Computed values

Formula  Case  Theory  Remark  Log10 of the uptake rate on W(110) over that on Si3N4 (150 °C)  Log10 of the uptake rate on W(110) over that on Si3N4 (250 °C)  Log10 of the uptake rate on W(110) over that on Si3N4 (350 °C)
bare W(110) against amorphous Si$_{3}$N$_{4}$ having 4.3 NH$_{2}$ and 4.3 NH sites per nm²  initial uptake of HfI4 after the inhibitor bis(dimethylamino)dimethylsilane (100 Pa; a layer with a one-molecule gap in each cell wherever it stays), P$_{prec}$ = 10 Pa  transition-state theory on optB88-vdW//r2SCAN+rVV10 (no better than guessing on published processes)  r2SCAN+rVV10 missed its lab check on sticking probabilities; first steps on ideal surfaces, not a film's selectivity; one patch of a glass that a learned potential made; the slab has a lower form; this approach missed its lab check on selectivity; uptake on Si3N4 may be too high; uptake on W(110) may be too high  0.0  0.0  0.0